Computed values

monoclinic LiSn$_{2}$O$_{6}$H$_{3}$ [Cm, #8], (13-1) slab by r²SCAN+rVV10 → surface energy per unit area 1.0 J/m²
monoclinic ordered Cs$_{2}$CuMgGaSe$_{2.5}$S$_{1.5}$ [C2, #5], (20-1) slab by r2SCAN meta-GGA → surface energy per unit area 0.3 J/m²
orthorhombic MnThB$_{2}$ [Pnma, #62], (101) slab by r2SCAN meta-GGA → surface energy per unit area 1.3 J/m²
Ir2ZrAl [P4/mmm], (211) surface by r2SCAN meta-GGA → surface energy per unit area 2.0 J/m²
orthorhombic CaPoO$_{3}$ [Pna2$_{1}$, #33], (001) slab by r2SCAN meta-GGA → surface energy per unit area 0.5 J/m²
Li2BaMgTe3 [C2/m], (13-1) surface by r2SCAN meta-GGA → surface energy per unit area 0.3 J/m²
hexagonal Mn$_{3}$V$_{2}$As$_{3}$ [P6$_{3}$/mcm, #193], (0001) slab by r²SCAN+rVV10 → surface energy per unit area 0.9 J/m²
rhombohedral HfBiLaCaO$_{6}$ [R3, #146], (10-14) slab by r2SCAN meta-GGA → surface energy per unit area 1.0 J/m²
rhombohedral Re$_{5}$W$_{3}$Zr$_{4}$ [R-3m, #166], (0001) slab by DFT (PBEsol) → surface energy per unit area 3.1 J/m²
orthorhombic MgSi$_{2}$O$_{5}$ [Pbcn, #60], (112) slab by r2SCAN meta-GGA → surface energy per unit area 1.2 J/m²
hexagonal InPtMg$_{2}$ [P6$_{3}$/mmc, #194], (20-23) slab by r2SCAN meta-GGA → surface energy per unit area 1.0 J/m²
orthorhombic In$_{4}$NiSr [Cmcm, #63], (112) slab, spin polarisation off by r2SCAN meta-GGA → surface energy per unit area 0.8 J/m²
hexagonal SrNaAs [P-62m, #189], (20-21) slab by r2SCAN meta-GGA → surface energy per unit area 0.7 J/m²
hexagonal AgSe [P6$_{3}$mc, #186], (10-10) slab by r2SCAN meta-GGA (remark: perhaps lowered by a distortion) → surface energy per unit area 0.3 J/m²
orthorhombic Al$_{3}$CuPN$_{5}$ [C222$_{1}$, #20], (101) slab by r2SCAN meta-GGA → surface energy per unit area 2.3 J/m²
monoclinic CdMg$_{8}$Na$_{7}$OF$_{23}$ [Pm, #6], (010) slab, a different cut by r²SCAN+rVV10 → surface energy per unit area 0.8 J/m²